{"compound": "Ag2 O6 Te1 Zn2", "space_group": "No. 12", "method": "HSE06", "theoretical smallest direct gap [eV]": 2.327}
{"compound": "Al2 In3 N2 P3", "space_group": "No. 44", "system": "(100)-oriented surface, 5.6 Å slab", "method": "HSE06", "theoretical smallest direct gap [eV]": 1.070}
{"compound": "Ag2 Cl3 Rb1", "system": "slab model of the (010) surface, thickness t ≈ 8 Å (ordered-cell indices), Cu substitution at the outermost Ag sites", "method": "HISS", "theoretical smallest direct gap [eV]": 3.021}
{"compound": "Hg1 S2 Sn1", "space_group": "No. 164", "system": "(11-20)-oriented surface, 9.1 Å slab", "method": "HSE06", "theoretical smallest direct gap [eV]": 1.216}
{"compound": "ordered WS1.5Te0.5", "space_group": "No. 10", "method": "HSE06+D3", "theoretical smallest direct gap [eV]": 1.783, "hole mass (harmonic mean over directions) [m_e]": 0.819}
{"compound": "Ge1 Pd1 Zr1", "space_group": "No. 11", "system": "(010)-oriented surface, 3.9 Å slab", "method": "HSE06", "theoretical smallest direct gap [eV]": 0.411}
{"compound": "ordered ReS0.5Se0.5Te", "space_group": "No. 2", "system": "two-dimensional structure, layer count 2", "method": "mBEEF", "theoretical smallest direct gap [eV]": 1.143}
{"compound": "ordered In0.4Al0.6P0.6Sb0.4", "space_group": "No. 160", "method": "HSE06", "theoretical smallest direct gap [eV]": 0.287}
{"compound": "Cs4 H1 I1 Te1", "space_group": "No. 107", "method": "HSE06", "theoretical smallest direct gap [eV]": 2.954}
{"compound": "Cu2SiSeTe2", "space_group": "Cmc21", "method": "LDA", "theoretical smallest direct gap [eV]": 0.383}
{"compound": "ordered Mg0.5Cd0.5Te", "space_group": "No. 26", "system": "(110)-oriented surface, 7.9 Å slab", "method": "r2SCAN+D4", "theoretical smallest direct gap [eV]": 2.408}
{"compound": "Ag1 Ca1 La1 Te3", "space_group": "No. 11", "system": "(110)-oriented surface, 7.7 Å slab", "method": "HSE12s", "theoretical smallest direct gap [eV]": 1.651}
{"compound": "As2 Ba4 O1", "space_group": "No. 107", "method": "N12-SX", "theoretical smallest direct gap [eV]": 1.222}
{"compound": "MgY2Te4", "space_group": "C2/m", "system": "(010) surface, 8.5 Å film", "method": "HSE06", "theoretical smallest direct gap [eV]": 2.533}
{"compound": "Cd1 Ga1 N1 O1", "space_group": "No. 29", "system": "(110)-oriented surface, 8.9 Å slab", "method": "HSE06", "theoretical smallest direct gap [eV]": 1.882}
{"compound": "Ge1 Hf1 O8 Sn2", "space_group": "No. 65", "system": "(100)-oriented surface, 9.9 Å slab", "method": "WC", "theoretical smallest direct gap [eV]": 1.275}
{"compound": "Hf2 La2 O5 Se2", "space_group": "No. 139", "system": "(101)-oriented surface, 12.0 Å slab", "method": "HSE06", "theoretical smallest direct gap [eV]": 2.622}
{"compound": "Cl3 K1", "space_group": "No. 2", "system": "(001)-oriented surface, 7.6 Å slab", "method": "evGW0@r2SCAN", "theoretical smallest direct gap [eV]": 7.525}
{"compound": "Ag1 In1 S3 Ti1", "space_group": "No. 63", "system": "(010)-oriented surface, 15.1 Å slab", "method": "HSE06", "theoretical smallest direct gap [eV]": 0.402}
{"compound": "Ge1 S1 Y1", "space_group": "No. 129", "system": "(101)-oriented surface, 6.9 Å slab", "method": "HSE06", "theoretical smallest direct gap [eV]": 1.380}
{"compound": "ordered In0.2Al0.8As0.6Sb0.4", "space_group": "No. 44", "system": "(100)-oriented surface, 8.4 Å slab", "method": "HSE06", "theoretical smallest direct gap [eV]": 1.762}
{"compound": "ordered In0.4Ga0.6P", "space_group": "No. 119", "system": "(100)-oriented surface, 5.9 Å slab", "experiment": "In0.4Ga0.6P (alloy, F-43m): optical gap 1.85 eV (continuous film 3-3.5 nm thick on GaP(111), ion-implanted and annealed, light absorption edge extrapolation)", "method": "HSEsol+SOC", "theoretical smallest direct gap [eV]": 1.402}
{"compound": "Sn2PtS6", "space_group": "C2/m", "method": "HSE12", "theoretical smallest direct gap [eV]": 2.780}
{"compound": "ordered SnS1.5Se0.5", "space_group": "No. 12", "system": "two-dimensional structure, 1L", "method": "TASK", "theoretical smallest direct gap [eV]": 1.976}